Calculated properties

monoclinic arsenic telluride, substitutional vanadium impurity at the Te site (site 1 of 3), 5.56% V doping by r²SCAN+D3(BJ) (remark: doubtful: the moment doesn't fit the electron count, so bands are partly filled on this k-mesh) -> calculated occupied-unoccupied gap 0.000 eV
TiAg₂Al, slab cut parallel to the (110) plane, roughly 8 angstroms thick by hybrid DFT (HSE06) (remark: doubtful) -> density of electronic states g(E) within roughly 0.2 eV on either side of the Fermi level 0.389 states/eV per atom, spin polarization around the Fermi energy 12.79 %
cubic HgSnBi₂ (110) surface in Fm-3m, 10.8 Å slab by DFT-PBEsol -> surface formation energy 0.32 J/m^2
orthorhombic La₃Pt₂NiZnSn₂ (010) surface in Amm2, 12.9 Å slab by hybrid DFT (HSE06) -> vacuum work function 2.58 eV
Ga2Mg5Bi in I4/mmm by DFT (r2SCAN) -> mass density 4.553 g/cc, average nearest-neighbour interatomic distance 3.113 Å, unit cell dimension a 6.253 Å, c-axis lattice parameter 8.767 Å, average distance from Bi to its 12 nearest neighbors 3.118 Å, average distance from Mg to its 12 nearest neighbors 3.118 Å
tetragonal Ca₄LaSe₅ in I4/mmm by hybrid DFT (HSE06) (remark: doubtful: it includes the strain energy of another functional's geometry) -> enthalpy of formation -2.18 eV atom⁻¹
tetragonal SrCo₂Sb₂ (101) surface in I4/mmm, 8.0 Å slab by DFT-PBEsol -> net spin moment 0.07 μB/atom
B2AsP in P-4m2 by GW (G0W0@PBE) -> calculated band gap 1.77 eV